transition-state theory on HSE06-D3(BJ)//r2SCAN+rVV10 predicts that the reaction O-H* + HfCp2Me2 → O-Hf(C5H5)2Me* + CH4 (HfCp2Me2 = bis(cyclopentadienyl)dimethylhafnium) at a full inhibitor layer of butanethiol (bound by BuSH + OH* → C4H9S* + H2O; 3.3 per nm²), less one molecule per cell, on amorphous HfO2 with 6.7 OH/nm² (lateral cell area 1.19 nm², under 10 Pa of gas) (remark: not checked against measurements; from a constrained structure, not a true saddle; one patch of a glass that a learned potential made; the top may be a constrained point on the way into the layer; with estimated vibrations) has a log10 of the net turnover frequency in s⁻¹ at 250 °C, neglecting competing reactions of 1.6 and a log10 of the net turnover frequency in s⁻¹ at 350 °C, neglecting competing reactions of 0.9.